Within LDA, WO3 (tungsten trioxide) (Pm-3m) ([001] axis strained uniaxially by -0.8%) is found to have a strain-induced change in total energy of 2.206 meV/atom and a uniaxial normal stress (compression negative) of -5.686 GPa.
Within PET-OMat-S (machine-learned potential), Na5Cl4Br (R-3m) (-1.5% biaxial strain parallel to (0001)) is found to have a strain-induced change in total energy of 1.409 meV/atom and a mean biaxial stress (tension positive) of -0.648 GPa.
Within MACE-MPA-0+D3(BJ) (machine-learned potential), AgSrPO4 (Cmcm) is found to have a volume of 14.3 Å³ per atom.
Within SevenNet-0 (machine-learned potential), AuScF4 (R-3m) (remark: without LO-TO splitting) is found to have a highest-frequency Γ mode without LO–TO splitting of 460 1/cm.
Within LDA, Co2Rh (C2/m) (-3% axial strain along [010] at fixed cross-section) is found to have a net spin moment of 0.93 Bohr magnetons per atom.
Within PBEsol, Zr3SiO8 (P-43m) (in the Zr3TiO8 lattice) is found to have a frequency of the lowest Γ-point optical mode (negative values denote imaginary frequencies) of 111.3 1/cm, a ⟨ε∞⟩ of 5.128, a polarization-averaged long-wavelength refractive index of 2.264 and an extraordinary minus ordinary refractive index of 0.000.
In5AlP4As2 (Cm) was studied in PBE+D3(BJ), where its me* equals 0.05 mₑ.
Ni3Co3Cu2 (R-3m) was studied in EAM (force field), where its volume equals 11.4 Å³ per atom.
Within PBE, CdAl2HfO6 (P-3m1) is found to have a frequency of the lowest Γ-point optical mode (negative values denote imaginary frequencies) of 74.21 1/cm and a ⟨ε∞⟩ of 4.289.
MgSrS2 (R-3m) was studied in MACE-MPA-0 (machine-learned potential) (remark: without LO-TO splitting), where its highest-frequency Γ mode without LO–TO splitting equals 270 1/cm.
ZrSnSi2O8 (I-4m2) (in the SnGeSi2O8 lattice) was studied in PBEsol, where its εs equals 12.1.
Within PBE, Au2Ni5 (C2/m) is found to have a lattice parameter a of 8.378 Å, a unit-cell parameter b of 3.661 Å, a unit-cell edge length c of 5.965 Å, a theoretical density of 12.61 g/cm³, a mean nearest-neighbor separation of 2.592 Å and an angle between the a and c axes of the conventional cell of 98.37 °.
Within PBE, ScTaO4 (P-4m2) is found to have a hole effective mass mh* harmonically averaged over directions of 1.306 mₑ.
LiVF3 (P63/mmc) (on the lattice of LiTaF3) was studied in PBEsol, where its net spin moment equals 0.60 Bohr magnetons per atom.
Within PBE, Al3CuRh (P-3m1) is found to have a density of states within about 0.2 eV of the Fermi energy of 0.268 states/eV per atom.
Mo4S7Se (P3m1) (-4.5% biaxial strain parallel to (0001)) was studied in HSE06@PBE, where its computed direct band gap equals 1.992 eV.